Simulation summary

Crystal	Space group	Case	Theory	Result
hP12-WB2	P63/mmc	-2.4% biaxial strain in the (10-10) plane, other dimensions held	r2SCAN	mean distance to the closest neighbouring atom 1.906 Å; shortest W–neighbor distance in the first coordination shell 2.177 Å; largest W–ligand distance in the first coordination shell 2.338 Å
monoclinic Al2InGaN4	P2/m, No. 10	in the ScInAl2N4 lattice	PBEsol	mean distance to the closest neighbouring atom 2.107 Å; average distance from the Ga site to its 6 nearest neighbors 2.198 Å